| compound | symmetry | case | method | remark | result |
|---|---|---|---|---|---|
| Ba2RhPd | Cm | - | r2SCAN | - | ΔHf -0.36 eV atom⁻¹ |
| AlTaN2 | P6_3mc | - | r2SCAN | - | ΔHf -1.22 eV atom⁻¹ |
| PdCr2O6(1 0 1) slab | P4_2/mnm | - | r2SCAN | - | workfunction 6.83 eV |
| Li5MgSbSe2(0 1 0) slab | Imm2 | - | r²SCAN+rVV10 | - | surface energy σ 0.45 J/m2 |
| NaGaSe2 | I4/mcm | - | HSE06 | - | calculated energy gap 2.63 eV |
| Li8Hf7N12(0 0 1) slab | C2/m | - | r2SCAN | - | surface energy σ 0.50 J/m2 |
| Ag2ZnO4 | Fddd | - | r2SCAN | - | crystal density 6.20 g/cm³; energy above the convex hull of competing phases 157 meV/atom; cohesive energy 3.06 eV atom⁻¹ |
| Cs2B3ON3 | P321 | neutral vacant N site | r2SCAN | unsure | ΔM_tot per vacancy 0.00 μB |